Q: What does optB88-vdW//rev-vdW-DF2 give for the reaction HBr* → Br* + H* on Si-terminated C54-TiSi2(111) precovered with 18.4 Si per nm² (supercell area of 1.36 nm²) (remark: the same calculation in rev-vdW-DF2 missed its lab check on clean surfaces' barriers; the surface itself rearranges; the layer rearranges into a lower form than its reference; an adsorbed state may be short-lived; the layer is metastable; a lower path, on which other bonds change too, may exist)?
A: The intrinsic activation energy of the surface step, from the adsorbed reactant is 0.52 eV and the reverse barrier referenced to the products adsorbed separately is 2.91 eV.